murdochite (PbCu6O8) by DFT (r2SCAN) => spin polarisation of the current along its most favourable direction 0.0 %, maximum altermagnetic spin splitting 0.00 eV, average altermagnetic spin splitting 0.000 eV, altermagnetic (AM) stabilisation energy ΔE = min(E_non-AM) − min(E_AM) -1.4 meV per magnetic atom
tetragonal Mn2CuGe (P4/mmm, no. 123) by DFT (r2SCAN) => spin polarisation of the current along its most favourable direction 28 %, maximum altermagnetic spin splitting 1.15 eV, average altermagnetic spin splitting 0.294 eV, altermagnetic (AM) stabilisation energy ΔE = min(E_non-AM) − min(E_AM) 30.7 meV per magnetic atom
RbCoBr3 (P63/mmc) by DFT (r2SCAN) => spin polarisation of the current along its most favourable direction 0.0 %, maximum altermagnetic spin splitting 0.00 eV, average altermagnetic spin splitting 0.000 eV, altermagnetic (AM) stabilisation energy ΔE = min(E_non-AM) − min(E_AM) -357.9 meV per magnetic atom
hexagonal CsMnBr3 (P6_3/mmc, no. 194) by r2SCAN+U+rVV10 => spin polarisation of the current along its most favourable direction 0.0 %, maximum altermagnetic spin splitting 0.00 eV, average altermagnetic spin splitting 0.000 eV, altermagnetic (AM) stabilisation energy ΔE = min(E_non-AM) − min(E_AM) -0.3 meV per magnetic atom
orthorhombic CuZn(OH)2F2 (Fdd2, no. 43) by r2SCAN+rVV10 => spin polarisation of the current along its most favourable direction 0.0 %, maximum altermagnetic spin splitting 0.00 eV, average altermagnetic spin splitting 0.000 eV, altermagnetic (AM) stabilisation energy ΔE = min(E_non-AM) − min(E_AM) -0.3 meV per magnetic atom
triclinic Re(PO4)F (P-1, no. 2) by r2SCAN+rVV10 => spin polarisation of the current along its most favourable direction 0.0 %, maximum altermagnetic spin splitting 0.00 eV, average altermagnetic spin splitting 0.000 eV, altermagnetic (AM) stabilisation energy ΔE = min(E_non-AM) − min(E_AM) -18.5 meV per magnetic atom
tetragonal Pr2NiO4 (I4/mmm, no. 139) by r2SCAN+U => spin polarisation of the current along its most favourable direction 0.0 %, maximum altermagnetic spin splitting 0.00 eV, average altermagnetic spin splitting 0.000 eV
Na2VS2F (P-3m1) by DFT (r2SCAN) => spin polarisation of the current along its most favourable direction 0.0 %, maximum altermagnetic spin splitting 0.00 eV, average altermagnetic spin splitting 0.000 eV
LiCuMnS2 (Pccm) by DFT (r2SCAN) => spin polarisation of the current along its most favourable direction 0.0 %, maximum altermagnetic spin splitting 0.00 eV, average altermagnetic spin splitting 0.000 eV
tetragonal Mn2RuO6 (P4_2/mnm, no. 136) by r2SCAN+U => spin polarisation of the current along its most favourable direction 0.0 %, maximum altermagnetic spin splitting 0.00 eV, average altermagnetic spin splitting 0.000 eV, altermagnetic (AM) stabilisation energy ΔE = min(E_non-AM) − min(E_AM) -36.3 meV per magnetic atom
monoclinic MnOF (C2/m, no. 12) by r2SCAN+U => spin polarisation of the current along its most favourable direction 0.0 %, maximum altermagnetic spin splitting 0.00 eV, average altermagnetic spin splitting 0.000 eV
Na2WCl6 (P21/c) by r2SCAN+U => spin polarisation of the current along its most favourable direction 0.0 %, maximum altermagnetic spin splitting 0.00 eV, average altermagnetic spin splitting 0.000 eV, altermagnetic (AM) stabilisation energy ΔE = min(E_non-AM) − min(E_AM) -1.0 meV per magnetic atom
monoclinic CrVI2Cl2 (C2/c, no. 15) by r2SCAN+U+rVV10 => spin polarisation of the current along its most favourable direction 0.0 %, maximum altermagnetic spin splitting 0.00 eV, average altermagnetic spin splitting 0.000 eV, altermagnetic (AM) stabilisation energy ΔE = min(E_non-AM) − min(E_AM) -0.7 meV per magnetic atom
monoclinic Mn2VPN4 (P2_1, no. 4) by DFT (r2SCAN) => spin polarisation of the current along its most favourable direction 0.0 %, maximum altermagnetic spin splitting 0.00 eV, average altermagnetic spin splitting 0.000 eV, altermagnetic (AM) stabilisation energy ΔE = min(E_non-AM) − min(E_AM) -13.7 meV per magnetic atom
tetragonal TlCuFeSe2 (I-4m2, no. 119) by DFT (r2SCAN) => spin polarisation of the current along its most favourable direction 0.0 %, maximum altermagnetic spin splitting 0.00 eV, average altermagnetic spin splitting 0.000 eV
β-Fe2O(PO4) by DFT (r2SCAN) => spin polarisation of the current along its most favourable direction 93 %, maximum altermagnetic spin splitting 0.78 eV, average altermagnetic spin splitting 0.287 eV, altermagnetic (AM) stabilisation energy ΔE = min(E_non-AM) − min(E_AM) 39.9 meV per magnetic atom
tetragonal LiLaRhO4 (I4/mcm, no. 140) by DFT (r2SCAN) => spin polarisation of the current along its most favourable direction 0.0 %, maximum altermagnetic spin splitting 0.00 eV, average altermagnetic spin splitting 0.000 eV, altermagnetic (AM) stabilisation energy ΔE = min(E_non-AM) − min(E_AM) -48.0 meV per magnetic atom
TlMnF3 (Pm-3m) by r2SCAN+U => spin polarisation of the current along its most favourable direction 0.0 %, maximum altermagnetic spin splitting 0.00 eV, average altermagnetic spin splitting 0.000 eV
monoclinic Li2CrF6 (P2_1/c, no. 14) by r2SCAN+U => spin polarisation of the current along its most favourable direction 0.0 %, maximum altermagnetic spin splitting 0.00 eV, average altermagnetic spin splitting 0.000 eV, altermagnetic (AM) stabilisation energy ΔE = min(E_non-AM) − min(E_AM) -0.5 meV per magnetic atom
tetragonal CsMo2I2Br5 (I-42d, no. 122) by r2SCAN+U+rVV10 => spin polarisation of the current along its most favourable direction 0.0 %, maximum altermagnetic spin splitting 0.00 eV, average altermagnetic spin splitting 0.000 eV, altermagnetic (AM) stabilisation energy ΔE = min(E_non-AM) − min(E_AM) -0.7 meV per magnetic atom
monoclinic CuCrCl4F (C2/c, no. 15) by r2SCAN+U => spin polarisation of the current along its most favourable direction 0.0 %, maximum altermagnetic spin splitting 0.00 eV, average altermagnetic spin splitting 0.000 eV, altermagnetic (AM) stabilisation energy ΔE = min(E_non-AM) − min(E_AM) -6.9 meV per magnetic atom
Li2Mn2OTe2 (P21/m) by DFT (r2SCAN) => spin polarisation of the current along its most favourable direction 0.0 %, maximum altermagnetic spin splitting 0.00 eV, average altermagnetic spin splitting 0.000 eV, altermagnetic (AM) stabilisation energy ΔE = min(E_non-AM) − min(E_AM) -15.9 meV per magnetic atom
briartite (Cu2FeGeS4) by DFT (r2SCAN) => spin polarisation of the current along its most favourable direction 0.0 %, maximum altermagnetic spin splitting 0.00 eV, average altermagnetic spin splitting 0.000 eV
Ca2FeMoO6 (P21/c) by r2SCAN+U => spin polarisation of the current along its most favourable direction 0.0 %, maximum altermagnetic spin splitting 0.00 eV, average altermagnetic spin splitting 0.000 eV, altermagnetic (AM) stabilisation energy ΔE = min(E_non-AM) − min(E_AM) -7.3 meV per magnetic atom